When gaseous BHF2 (name: difluoroborane) is calculated with G0W0@ωB97X-D3(BJ)//ωB97X-D3(BJ) (remark: not checked against measurements), the binding energy of occupied level 6, counted from the highest, with levels of like energy grouped is 20.7 eV, the binding energy of occupied level 7, counted from the highest, with levels of like energy grouped is 38.4 eV and the binding energy of occupied level 8, counted from the highest, with levels of like energy grouped is 39.2 eV.